Simulation summary

Crystal & Symmetry & System & Method & Mean W–neighbor distance (10 nearest neighbors) [angstrom] \\
\hline
MoWGe2Si2 & Aem2 & 2 + 2 superlattice & DFT-PBEsol & 2.657 \\